{"formula": "N2H4* → NH2NH* + H* on Mo(110) already carrying 1.1 × 10¹⁴ C6H6/cm²", "case": "1.75 nm² cell", "xc": "harmonic transition-state theory on r2SCAN+rVV10//rev-vdW-DF2", "remark": "the same calculation in rev-vdW-DF2 missed its lab check on clean surfaces' barriers", "log10 of the forward rate constant in s⁻¹ at 200 °C": 9.6, "log10 of the forward rate constant in s⁻¹ at 300 °C": 10.2, "log10 of the forward rate constant in s⁻¹ at 400 °C": 10.6, "log10 of the reverse rate constant in s⁻¹ at 300 °C, per site at unit coverages": -3.7}
{"formula": "amorphous In-Ga-Zn oxide (In:Ga:Zn = 2:1:2)", "case": "O atom (bonded to 2 In and 2 Zn at 1.95 to 2.21 Å), defect-free, quenched sample 6", "xc": "DFT (r2SCAN)", "remark": "such values missed their lab check; a learned potential made the glass", "oxygen-17 quadrupolar coupling C_Q [MHz]": 1.38, "quadrupole asymmetry parameter η": 0.61}
{"formula": "vacuum-separated HfO2 (100) slab containing 6 cation planes and constructed from the non-centrosymmetric orthorhombic structure (space group Pca2_1)", "case": "c-axis polarization, 1 NH3 added to each side of the slab, in-plane cell area 25 Å²", "xc": "PBEsol on r2SCAN+rVV10 geometries", "remark": "not checked against measurements; the bare film is only metastable", "adsorption energy per NH3 relative to the bare film (negative if favorable) [eV]": -1.272}
{"formula": "amorphous Al2O3 with 7.2 OH per nm²", "case": "C atom (bonded to 2 H, N and C) of intact adsorbed (3-aminopropyl)triethoxysilane, coverage 0.45 per nm²", "xc": "PBEsol ΔSCF on r2SCAN+rVV10 geometries", "remark": "its lab check passed, but had no case like this; one small patch, and a learned potential made the glass; the surface is metastable, as it has a lower form", "C 1s core-level binding energy (CLBE, from the surface's pre-adsorption vacuum level, aligned to one measured peak) [eV]": 291.20}
{"formula": "(2×2)-O/Ru(0001) (0.25 ML, hcp hollow)", "case": "Br atom (bonded to Ti, and to 2 Ru of the surface; Br-Ti 2.61 Å, Br-surface Ru 2.60 to 2.75 Å) of intact adsorbed TiBr4, θ = 0.99 nm⁻²", "xc": "RPBE ΔSCF on r2SCAN+rVV10 geometries", "remark": "its lab check passed, but had no case like this; partly dissociated, with a bond stretched by over 18%; at best metastable, as a reacted form is lower; a bond of the surface opens", "binding energy of the Br 3d5/2 photoemission line (zero at the Fermi level, calibrated using one measured line) [eV]": 69.47}
{"formula": "AlH(CH3) on the Al-terminated (110) surface of Al3Ti precovered with 10.0 Cl/nm²", "case": "simulation cell of 1.4 nm² in the surface plane", "xc": "r2SCAN+rVV10//rev-vdW-DF2", "remark": "the same calculation in rev-vdW-DF2 missed its lab check on clean surfaces; the surface itself rearranges; the layer rearranges into a lower form than its reference; an adsorbed state may be short-lived; may include a further rebuilding of the surface", "formation energy referenced to solid aluminum and CH4 gas [eV]": 0.30}
{"formula": "silicon carbodiimide nitride", "sg": "Aea2", "case": "tantalum atom occupying a carbon lattice site", "xc": "hybrid DFT (HSE06)", "remark": "the carriers may be the host's own; a charge may not be stable; a further charge may be stable; this method missed its lab check", "lowest value of q among the stable charge states [e]": -3}
{"formula": "diplatinum silicide", "sg": "I4/mmm", "case": "unsupported 0.61-nm-thick nanosheet with (112) faces, made, number of atomic layers: 3, T: 300 K, transport axis: [11-1]", "xc": "RPBE on rescaled r2SCAN geometries", "remark": "not checked against measurements", "ballistic conductance per unit width at E − EF = -0.2 eV [G₀/nm]": 4.90, "ballistic conductance per unit width at E − EF = -0.1 eV [G₀/nm]": 5.13, "ballistic conductance per unit width at E − EF = +0.1 eV [G₀/nm]": 6.14, "ballistic conductance per unit width at E − EF = +0.2 eV [G₀/nm]": 6.64}
{"formula": "indium phosphide", "case": "indium antisite on the phosphorus site, total spin moment of 3 μB in the +1 charge state and 2 μB in the 0 charge state", "xc": "hybrid DFT (HSE06)", "ΔQ in the one-dimensional configuration coordinate diagram (+1/0) [amu^½ Å]": 3.17, "largest atomic displacement between the +1 and 0 charge states [Å]": 0.12}
{"formula": "reaction 1/2 [Cu(iPr-amd)]2(g) + 3 Al(C2H5)3(g) → CuAl2(s) + Al(iPr-amd)(C2H5)2(g) + 7/2 C2H4(g) + 7/2 C2H6(g)", "case": "iPr-amd: N,N'-diisopropylacetamidinate", "xc": "r2SCAN+rVV10//rev-vdW-DF2", "remark": "this method missed its lab check, putting depositions too far uphill", "ΔEel for the reaction [eV]": -2.18, "ΔrG at 200 °C, pi = 1 bar for every gas [eV]": -4.92, "ΔrG at 300 °C, pi = 1 bar for every gas [eV]": -5.46, "ΔrG at 400 °C, pi = 1 bar for every gas [eV]": -5.98}
{"formula": "β-phase Si3N4 (0001) surface with areal densities of 6.0 OH/nm² and 6.0 NH/nm²", "case": "gain peak (mostly the bend of NH bonded to two Si) in the infrared difference spectrum (after less before, reacting groups only, field normal to the surface, 20 cm-1 line width) of the step O-H* + SiMe3(NMe2) → O-SiMe3* + HNMe2, lateral cell size 1.5 nm²", "xc": "r2SCAN+rVV10", "remark": "such values missed their lab check in r2SCAN+rVV10; the product may have lower forms", "harm. freq. [cm⁻¹]": 1181}
{"formula": "amorphous In-Zn oxide (In:Zn = 1:2)", "case": "O atom (bonded to 2 In and 2 Zn; 3.02 Å from the defect) at an O vacancy (charge 0; the missing O was bonded to 2 In and 2 Zn; nearest metals In at 1.7 Å, Zn at 2.1 Å, Zn at 2.4 Å, In at 2.6 Å and Zn at 3.2 Å)", "xc": "DFT (r2SCAN)", "remark": "not checked against measurements; a learned potential made the glass; it may ionize in a larger cell; with the core hole its sign may differ", "initial-state ΔBE(O 1s) vs. the O mean in the defect-free film [eV]": -0.15, "initial-state chemical shift of the O 1s XPS binding energy from the same atom's defect-free value [eV]": 0.02}